Computed values

crystal & symmetry & system & method & result \\
\hline
Pb3 Se4 Sn1 & R$\bar{3}$m & (0001) biaxial strain, ε = -3% & BEEF-vdW & volume 29.4 Å³ per atom \\
ordered CdS$_{0.75}$Se$_{0.25}$ & I4/mmm & uniaxial [100] strain of -1% & HSE & calculated band gap 0.81 eV \\